{"compound": "Cr", "space_group": "Pm-3n", "system": "Al substituting for Cr (12-fold site), 1 in 32", "method": "LAK", "remark": "doubtful: it includes the strain energy of another functional's geometry", "energy of substitution [eV]": -0.15}
{"compound": "Li2ReBr6", "space_group": "P-31m", "system": "atomically thin sheet, 1-layer slab", "method": "HISS", "remark": "not the ground state", "maximum atom-resolved spin moment [μB]": 2.371}